gas-phase dissociative ionization e⁻ + GeHMeCl → GeMeCl + H⁺ + 2 e⁻ | r²SCAN-D4//ωB97X-D3(BJ) (remark: not checked against measurements) | thermochemical threshold Eth(0 K) 15.57 eV
reaction RhCl₂(g) + e⁻ → RhCl(g) + Cl⁻(g) | r²SCAN-D4//ωB97X-D3(BJ) (remark: not checked against measurements) | thermochemical threshold Eth(0 K) -0.09 eV
gas-phase dissociative ionization e⁻ + SiCl2(OMe2) → SiCl(OMe2) + Cl⁺ + 2 e⁻ | PBE0-D3(BJ)//ωB97X-D3(BJ) (remark: not checked against measurements) | thermochemical threshold Eth(0 K) 17.33 eV
gas-phase dissociative electron attachment e⁻ + SnMe3(CF3) → SnMe2(CF3)⁻ + CH3 | B2GP-PLYP-D3(BJ)//ωB97X-D3(BJ) (remark: not checked against measurements) | thermochemical threshold Eth(0 K) 0.60 eV